Computed values

When HfS2 monolayer supported on TiN (110) is calculated with r²SCAN+rVV10, the ideal work of separation (unrelaxed) is 1.59 J/m2, the interface distance d is 2.39 Å, the contact work function is 3.05 eV and the VL shift on addition of the two-dimensional layer is 1.94 eV.

We ran r²SCAN+rVV10 on orthorhombic YAlO3 (001) covered by B2 ErMg (110) (remark: this method failed a lab check: work of separation) and found that its ideal work of separation (W_sep) is 2.44 J/m2.

We ran r²SCAN+rVV10 on fluorite-type NiSi2 (111) covered by bcc Li (111), fit 3 and found that its ideal work of separation (W_sep) is 2.18 J/m2, its shortest interfacial contact distance is 2.44 Å and its contact potential difference Φ(film) − Φ(substrate) is -1.78 eV.

When In0.0625Al0.6875Ga0.25Sb/InP0.625Sb0.375 on Al0.5625Ga0.4375Sb(001) is calculated with HSE06 + SOC, the CBO (second layer relative to the first layer) is -0.986 eV, the VBO (first layer relative to the second layer) is 0.148 eV, the theoretical band gap Eg of the first layer is 1.35 eV and the theoretical band gap Eg of the second layer is 0.511 eV.

We ran r²SCAN+rVV10 on a Ru (0001)/Nb2O5 (111) stack (remark: this method failed a lab check: a work of adhesion's change between two substrates) and found that its separation work is 1.62 J/m2, its Wad (capped at 2γ_metal) is 1.62 J/m2 and its equilibrium contact angle is 120 degrees.

When tetragonal CdGeAs2 (110) covered by TiSi2 (001) (Cmcm) is calculated with r²SCAN+rVV10 (remark: this method failed a lab check: work of separation), the ideal work of separation (W_sep) is 1.42 J/m2.

We ran r²SCAN+rVV10 on orthorhombic TiSi (110) covered by cubic VH2 (111) and found that its ideal work of separation (W_sep) is 2.21 J/m2, its shortest interfacial contact distance is 1.80 Å and its contact potential difference Φ(film) − Φ(substrate) is 0.435 eV.

We ran r²SCAN+rVV10 on cubic SiC2N4 (100) covered by orthorhombic PtO2 (100), fit 2 and found that its shortest interfacial contact distance is 1.68 Å.

We ran r2SCAN on double perovskite tricalcium tungstate and found that its formation energy per atom is -3.1 eV per atom. Experimentally, it has a formation enthalpy of -2933 kJ/mol (298 K).

When tetragonal AlInAs2 (100) [zincblende (110)] covered by tetragonal Bi2O2Te (103) is calculated with r²SCAN+rVV10, the ideal work of separation (W_sep) is 0.918 J/m2, the shortest interfacial contact distance is 1.77 Å and the interface dipole Δ is -0.447 eV.

When F-43m AlAs(110) on Fm-3m PbS(100) is calculated with r²SCAN+rVV10, the ideal work of separation (W_sep) is 0.488 J/m2, the shortest interfacial contact distance is 2.35 Å and the interface dipole Δ is 1.22 eV.

When the interface of β-In0.25Ga1.75O3 with β-Al0.75Ga1.25O3, strained to β-Ga2O3 (001) is calculated with a dielectric-dependent hybrid + SOC, the CBO (second layer relative to the first layer) is 0.815 eV, the theoretical band gap Eg of the first layer is 4.86 eV and the theoretical band gap Eg of the second layer is 5.71 eV.

We ran r²SCAN+rVV10 with HSE06 band edges on a cubic Tm2O3 (110)/chalcopyrite CaGeN2 (100) stack (remark: 4f levels left out) and found that its VBO (film relative to the substrate) is -1.48 eV and its CBO (film relative to the substrate) is 0.158 eV.

When P63/mmc SrCuAs(0001) on P63/mmc WSe2(0001) is calculated with r²SCAN+rVV10 with HSE06 band edges, the VBO (film relative to the substrate) is 1.39 eV and the CBO (film relative to the substrate) is 0.499 eV.

We ran r²SCAN+rVV10 with HSE06 band edges on a rock-salt NaI (100)/cubic Si (100) stack, fit 4 and found that its VBO (film relative to the substrate) is -2.31 eV and its CBO (film relative to the substrate) is 1.04 eV.

We ran r²SCAN+rVV10 on orthorhombic LaRh (001) covered by cubic Yb (100) and found that its ideal work of separation (W_sep) is 2.05 J/m2, its shortest interfacial contact distance is 2.77 Å and its contact potential difference Φ(film) − Φ(substrate) is -0.506 eV.